- Si(100)-(2×1):H, one H per surface dimer atom, reaction Si-H* + InMe3 → Si-InMe2* + CH4 (ligand exchange on a hydrogen-ended surface), lateral cell area of 1.18 nm²: transition-state theory on ωB97M-V//r²SCAN+rVV10 (remark: not checked against measurements) log10 of the rate in s⁻¹ per unoccupied site for gas-phase reactant at 1 Torr crossing the barrier at 100 °C -12.0, log10 of the rate in s⁻¹ per unoccupied site for gas-phase reactant at 1 Torr crossing the barrier at 200 °C -9.4, log10 of the rate in s⁻¹ per unoccupied site for gas-phase reactant at 1 Torr crossing the barrier at 300 °C -7.7, log10 of the rate in s⁻¹ per unoccupied site for gas-phase reactant at 1 Torr crossing the barrier at 400 °C -6.5, log10 of the rate constant in s⁻¹ from the adsorbed state at 100 °C -5.9, log10 of the rate constant in s⁻¹ from the adsorbed state at 200 °C -2.1
- α-cristobalite SiO2(101) with 4.9 single silanols per nm², etch step (*O)2SiF2 + CHF3(g) → (*O)SiF3 + *OCHF2 (CHF3 breaking the Si-O back bond; once the site has reacted with 1 HF), 1.63 nm² cell: transition-state theory on r²SCAN+rVV10 (remark: this method missed its lab check on barriers) log10 of the forward rate per vacant site (s⁻¹) from the gas at a reactant partial pressure of 1 Torr and 25 °C -32.9, log10 of the forward rate per vacant site (s⁻¹) from the gas at a reactant partial pressure of 1 Torr and 250 °C -18.2, log10 of the forward rate per vacant site (s⁻¹) from the gas at a reactant partial pressure of 1 Torr and 600 °C -10.2, log10 of the rate constant in s⁻¹ for reaction from the adsorbed state at 25 °C -26.6, log10 of the rate constant in s⁻¹ for reaction from the adsorbed state at 250 °C -10.2, log10 of the rate constant in s⁻¹ for reaction from the adsorbed state at 600 °C -1.5